{"compound": "Li₃Mg₂NpS₆", "space_group": "C2/m", "method": "r2SCAN", "E_above_hull [meV per atom]": 22, "cohesive energy [eV per atom]": 4.11, "ρ_calc [g/cm^3]": 3.76, "DFT+SOC formation energy [eV per atom]": -1.593}
{"compound": "C₆H₈Cl₃NO", "space_group": "P2₁/c", "method": "r2SCAN+rVV10", "E_above_hull [meV per atom]": 184, "cohesive energy [eV per atom]": 4.39, "ρ_calc [g/cm^3]": 1.59}
{"compound": "K₃Ho₃NpS₈", "space_group": "R3̄m", "method": "r2SCAN+rVV10 shifted to the HSE06 gap", "remark": "4f levels left out", "direct absorption onset at α = 1 μm⁻¹ [eV]": 3.19, "calculated optical absorption onset relative to Eg [eV]": 0.21, "direct absorption onset at α = 10 μm⁻¹ [eV]": 4.05, "optical absorption coefficient for vertical transitions at a wavelength of 589 nm [per μm]": 0.00, "theoretical maximum power conversion efficiency of a 0.5 μm thick solar cell from direct absorption [%]": 1.3}
{"compound": "ilmenite-type NiMnO₃", "method": "r2SCAN+U", "EFG Vzz (Ni) [×10²¹ V/m²]": 0.48, "Ni-site field-gradient asymmetry parameter": 0.00, "Ni quadrupolar coupling constant CQ (absolute value) [MHz]": 1.88, "max. NQR freq. (Ni) [MHz]": 0.939, "EFG Vzz (Mn) [×10²¹ V/m²]": 0.81, "Mn-site field-gradient asymmetry parameter": 0.00}
{"compound": "Y₃Pt₃In₂Sn", "space_group": "Amm2", "method": "r2SCAN", "real part of the dielectric function at 633 nm": 5.4, "imaginary part of the dielectric function at 633 nm": 20}
{"compound": "Ca₂Ir₂Cu", "space_group": "Immm", "method": "r2SCAN", "K0 [GPa]": 103}
{"compound": "Cr₂AsSe", "space_group": "P6̄m2", "method": "r2SCAN", "EFG Vzz (Cr) [×10²¹ V/m²]": -0.76, "Cr-site field-gradient asymmetry parameter": 0.00, "Cr quadrupolar coupling constant CQ (absolute value) [MHz]": 2.76, "max. NQR freq. (Cr) [MHz]": 1.38, "EFG Vzz (As) [×10²¹ V/m²]": -1.06, "As-site field-gradient asymmetry parameter": 0.00}
{"compound": "simple cubic Sb", "method": "r2SCAN+rVV10", "unscreened free-carrier plasma energy ħω_p [eV]": 10.77, "lowest plasmon energy ħω_pl [eV]": 5.17, "−Re(ε)/Im(ε) at a wavelength of 633 nm": 4.3, "solar-weighted absorptance of an optically thick sample [%]": 7, "VLT (10 nm film) [%]": 18, "absorptive part ε2 of the interband dielectric function averaged from 800 to 2500 nm": 40}
{"compound": "RbGeP", "space_group": "Cm", "method": "HSE06", "calculated band gap [eV]": 2.64}
{"compound": "AuCrGeS₃", "space_group": "Cmcm", "method": "r2SCAN", "magnitude of the spin contribution to the chromium magnetic moment in the presence of SOC [μ_B]": 2.73}
{"compound": "Ni₂Zn₂Al", "space_group": "Imma", "method": "r2SCAN", "EFG Vzz (Ni) [×10²¹ V/m²]": -1.71, "Ni-site field-gradient asymmetry parameter": 0.45, "Ni quadrupolar coupling constant CQ (absolute value) [MHz]": 6.71, "max. NQR freq. (Ni) [MHz]": 3.47, "EFG Vzz (Al) [×10²¹ V/m²]": 2.61, "Al-site field-gradient asymmetry parameter": 0.45}
{"compound": "Ho₆FeBi₂", "space_group": "P6̄2m", "method": "r2SCAN+rVV10", "remark": "metallic, and in good metals electrons carry most of the heat", "Pugh's ductility index (B/G)": 1.67, "longitudinal speed of sound [km/s]": 3.35, "shear wave velocity [km/s]": 1.93, "average sound speed v_avg [km/s]": 2.14, "ΘD [K]": 213, "theoretical minimum κL [W/m·K]": 0.45}